Simulation summary

formula	symmetry	method	result
Br8 Fe2 Na1	P-1	r²SCAN+U+rVV10	average QTAIM charge of Na 0.88 e; average QTAIM charge of Fe 1.40 e; average QTAIM charge of Br -0.46 e
monoclinic WO3	P21/c	r²SCAN	average QTAIM charge of W 3.18 e; average QTAIM charge of O -1.06 e
Ce1 O6 Rb2 Te1	Fm-3m	r²SCAN	average QTAIM charge of Rb 0.84 e; average QTAIM charge of Ce 2.41 e; average QTAIM charge of Te 3.39 e; average QTAIM charge of O -1.25 e
Al2 Bi1 Sb1	I-42d	r²SCAN+rVV10	average QTAIM charge of Al 1.70 e; average QTAIM charge of Bi -1.60 e; average QTAIM charge of Sb -1.80 e
Fe1 O3 Sc1	Pnma	r²SCAN+U	average QTAIM charge of Fe 1.90 e; average QTAIM charge of Sc 2.10 e; average QTAIM charge of O -1.33 e
Sr2InSn3	Cm	r²SCAN	average QTAIM charge of Sr 1.34 e; average QTAIM charge of In -0.39 e; average QTAIM charge of Sn -0.76 e
Cs2Li2PaS4	C2/m	r²SCAN+rVV10	average QTAIM charge of Cs 0.79 e; average QTAIM charge of Li 0.87 e; average QTAIM charge of Pa 2.23 e; average QTAIM charge of S -1.39 e
Ba2 Pd4 Rh1 Sb3	P-4m2	r²SCAN	average QTAIM charge of Ba 1.29 e; average QTAIM charge of Rh -0.28 e; average QTAIM charge of Pd -0.55 e; average QTAIM charge of Sb -0.04 e
Ni3 Ti2 Zn1	P-3m1	r²SCAN	average QTAIM charge of Ti 1.41 e; average QTAIM charge of Ni -0.93 e; average QTAIM charge of Zn -0.03 e
Co2 Cu1 Zr5	I4/mcm	r²SCAN	average QTAIM charge of Zr 1.10 e; average QTAIM charge of Co -1.91 e; average QTAIM charge of Cu -1.66 e
Ba3 Bi4 Li4	Immm	r²SCAN+rVV10	average QTAIM charge of Li 0.86 e; average QTAIM charge of Ba 1.22 e; average QTAIM charge of Bi -1.78 e
H1 Mn2 O4	Pmc21	r²SCAN+U	average QTAIM charge of Mn 1.94 e; average QTAIM charge of O -1.13 e; average QTAIM charge of H 0.65 e
RaH2SiP4O14	P-1	r²SCAN	average QTAIM charge of Ra 1.77 e; average QTAIM charge of H 0.68 e; average QTAIM charge of Si 3.39 e; average QTAIM charge of P 3.90 e; average QTAIM charge of O -1.58 e
La2Ir2CuSi3	Amm2	r²SCAN	average QTAIM charge of La 1.53 e; average QTAIM charge of Ir -1.42 e; average QTAIM charge of Cu -0.56 e; average QTAIM charge of Si 0.12 e
Ba2 Ga4 Ni5	Fmmm	r²SCAN	average QTAIM charge of Ba 1.21 e; average QTAIM charge of Ni -0.44 e; average QTAIM charge of Ga -0.05 e
thallium dihydrogen phosphate	P21/c	r²SCAN	average QTAIM charge of Tl 0.86 e; average QTAIM charge of H 0.67 e; average QTAIM charge of P 3.87 e; average QTAIM charge of O -1.52 e
Pt1 Rh1 Sn2	Pmc21	r²SCAN	average QTAIM charge of Rh -0.68 e; average QTAIM charge of Pt -0.90 e; average QTAIM charge of Sn 0.79 e
Ba2 Ni1 Pt1	R3m	r²SCAN+rVV10	average QTAIM charge of Ba 0.87 e; average QTAIM charge of Ni -0.33 e; average QTAIM charge of Pt -1.33 e
Ni1 Se6 Zr2	C2/m	r²SCAN+rVV10	average QTAIM charge of Ni 0.26 e; average QTAIM charge of Zr 1.92 e; average QTAIM charge of Se -0.68 e
Co1 Mn1 Y1	Imma	r²SCAN	average QTAIM charge of Y 1.37 e; average QTAIM charge of Mn -0.35 e; average QTAIM charge of Co -1.02 e
Au1 Nb3 Ta3	P-1	r²SCAN	average QTAIM charge of Ta 0.26 e; average QTAIM charge of Nb 0.23 e; average QTAIM charge of Au -1.48 e
Ir1 Pt3 Sc4	Pmmm	r²SCAN	average QTAIM charge of Sc 1.67 e; average QTAIM charge of Ir -1.74 e; average QTAIM charge of Pt -1.65 e
Ba5 Ga4 S7 Te4	Imm2	r²SCAN+rVV10	average QTAIM charge of Ba 1.48 e; average QTAIM charge of Ga 1.02 e; average QTAIM charge of Te -0.80 e; average QTAIM charge of S -1.18 e
Ag3 La2 Sn4 Zn1	P-4m2	r²SCAN	average QTAIM charge of La 1.54 e; average QTAIM charge of Ag -0.60 e; average QTAIM charge of Zn -0.02 e; average QTAIM charge of Sn -0.32 e